LiOH in P4/nmm, tetragonal, biaxially strained by +2% in the (001) plane
functional: PET-OMat-S+D3(BJ) (machine-learned potential)
E(ε) − E(0): 1.762 meV/atom
mean in-plane normal stress in the tension-positive convention: 1.442 GPa

Zn2Al2O5 in P63/mmc, -2% biaxial strain in the (10-10) plane
functional: DFT-PBEsol
average volume per atom: 10 Å^3/atom